compound; symmetry; system; theory; result; measured
Ru2PtNiGe4; Pm; +1.6% biaxial strain in the (001) plane; GGA-PBE; "unit-cell edge length a 5.794 Å; b-axis lattice constant 3.311 Å; cell length c 6.412 Å; density 10.08 g/cc; mean nearest-neighbor separation 2.461 Å; d_min(Ge–first shell) 2.417 Å"; -
Sc5Al3N8; R-3m; at 4 GPa; r2SCAN meta-GGA; "unit-cell edge length a 3.061 Å; cell length c 59.64 Å; density 4.300 g/cc; mean nearest-neighbor separation 2.140 Å; d_min(N–first shell) 2.090 Å; longest N–neighbour distance in the first coordination sphere 2.205 Å"; -
cubic H3Y; -; -; GGA-PBEsol; "unit-cell edge length a 5.101 Å; density 4.600 g/cc; mean nearest-neighbor separation 2.209 Å; d_min(H–first shell) 2.209 Å; longest H–neighbour distance in the first coordination sphere 2.209 Å"; "a = 5.28 Å (fcc, high-pressure phase, extrapolated to ambient pressure, X-ray diffraction); H3Y (hexagonal, P-3c1): density = 3.946 g/cm³"
CsO9W3; P6/mmm, no. 191; under uniaxial strain of -0.5% in the [0001] direction; GGA-PBEsol; "unit-cell edge length a 7.426 Å; cell length c 3.807 Å; density 7.565 g/cc; mean nearest-neighbor separation 2.021 Å; d_min(Cs–first shell) 3.325 Å; longest Cs–neighbour distance in the first coordination sphere 4.173 Å"; -